Calculated properties

When the (11-20) face of WC-type TaN (5.9 Å thick) is calculated with DFT-r2SCAN, the density of states within about 0.2 eV of the Fermi level is 0.542 states/eV per atom.
When the (001) face of Y2FeC2 (space group C2/m, no. 12) (11.3 Å thick) is calculated with DFT-r2SCAN, the density of states within about 0.2 eV of the Fermi level is 0.492 states/eV per atom, the spin polarisation near the Fermi level is 4.49 % and the largest spin moment on one atom is 1.533 μB.